We ran r2SCAN+rVV10 on rock-salt AlN co-doped with 4.17 at.% Sr and 4.17 at.% Ge (cation basis) (σ = 0, single SQS configuration, Al₄₄Sr₂Ge₂N₄₈) and found that its effective coordination number of Al is 5.8, its mean bond length of Al is 2.032 Å, its effective coordination number of Ge is 6.0, its mean bond length of Ge is 2.030 Å, its effective coordination number of Sr is 6.0 and its mean bond length of Sr is 2.295 Å.
We ran r2SCAN+rVV10 on layered hexagonal AlN alloyed with In and Y (8.33% and 8.33% of the cation sublattice, respectively), flat layers imposed (σ = 0, single SQS configuration, Al₄₀In₄Y₄N₄₈) and found that its effective coordination number of Al is 4.3, its mean bond length of Al is 1.957 Å, its effective coordination number of In is 4.9, its mean bond length of In is 2.153 Å, its effective coordination number of Y is 4.8 and its mean bond length of Y is 2.210 Å.
When zinc blende Al0.67Sc0.33N with Ca on 2.08% of the cation sites and Ti on 2.08% of the cation sites (stress-free, one quasi-random Al30Sc16TiCaN48 cell) is calculated with r2SCAN+rVV10, the effective coordination number of Al is 4.0, the mean bond length of Al is 1.913 Å, the effective coordination number of Sc is 4.0, the mean bond length of Sc is 2.074 Å, the effective coordination number of Ca is 4.0 and the mean bond length of Ca is 2.243 Å.
When layered hexagonal (held flat) Al0.75Sc0.25N with Si on 6.25% of the cation sites and compensating vacancies on 2.08% of the cation sites (clamped to the wurtzite phase's (0001) plane at 0% biaxial strain, one quasi-random Al32Sc12Si3N48 cell) is calculated with r2SCAN+rVV10, the effective coordination number of Al is 3.5, the mean bond length of Al is 1.850 Å, the effective coordination number of Sc is 4.3, the mean bond length of Sc is 2.038 Å, the effective coordination number of Si is 3.3 and the mean bond length of Si is 1.703 Å.
When layered hexagonal AlN alloyed with Zn and Hf (16.7% and 16.7% of the cation sublattice, respectively), flat layers imposed (Al₃₂Zn₈Hf₈N₄₈ SQS supercell, one configuration, coherent with wurtzite (0001) at 0% biaxial strain) is calculated with r2SCAN+rVV10, the effective coordination number of Al is 3.4, the mean bond length of Al is 1.838 Å, the effective coordination number of Zn is 3.3, the mean bond length of Zn is 1.939 Å, the effective coordination number of Hf is 4.2 and the mean bond length of Hf is 2.027 Å.
We ran r2SCAN+rVV10 on layered hexagonal AlN alloyed with Mg and Zr (8.33% and 8.33% of the cation sublattice, respectively), flat layers imposed (Al₄₀Mg₄Zr₄N₄₈ SQS supercell, one configuration, coherent with wurtzite (0001) at -2% biaxial strain) and found that its effective coordination number of Al is 3.3, its mean bond length of Al is 1.791 Å, its effective coordination number of Mg is 3.7, its mean bond length of Mg is 1.940 Å, its effective coordination number of Zr is 3.9 and its mean bond length of Zr is 1.990 Å.
We ran r2SCAN+rVV10 on layered hexagonal Al₀.₇₅Sc₀.₂₅N alloyed with Mg and Zr (2.08% and 2.08% of the cation sublattice, respectively), flat layers imposed (σ = 0, single SQS configuration, Al₃₄Sc₁₂ZrMgN₄₈) and found that its effective coordination number of Al is 4.5, its mean bond length of Al is 1.969 Å, its effective coordination number of Sc is 4.9, its mean bond length of Sc is 2.106 Å, its effective coordination number of Mg is 4.7 and its mean bond length of Mg is 2.079 Å.
When (Al,Nb)-codoped HfO₂ in the non-polar Pbcn phase, with Al on 6.25% and Nb on 6.25% of cation sites (Hf₂₈Al₂Nb₂O₆₄ SQS supercell, one configuration, matched to the polar phase's (001) plane at -2% biaxial strain, own lowest-energy orientation) is calculated with r2SCAN+rVV10, the effective coordination number of Al is 5.8, the mean bond length of Al is 1.949 Å, the effective coordination number of Hf is 5.8, the mean bond length of Hf is 2.075 Å, the effective coordination number of Nb is 5.6 and the mean bond length of Nb is 1.979 Å.